r²SCAN predicts that MnCr3Ta2 in Cmmm (remark: doubtful: a missing or small moment may come from starting with too little spin, or none) has a formation energy of 0.3 eV per atom.

GGA-PBEsol gives boron substituting for germanium (B_Ge) in ordered Sn0.5Ge0.5O2 in Cmmm (1 out of 8) a net spin moment of the cell of 0.926 μB and a largest spin moment on one atom of 0.245 μB.

GGA-PBEsol predicts that ordered Cd0.25Zn0.75Se0.125S0.125Te0.75 in Cm has a volume of 28 Å³ per atom.

GGA-PBEsol gives Fe4CoGa in P4/mmm a transverse speed of sound in a polycrystal of 3.004 km/s and an elastic Debye temperature of 446.6 K.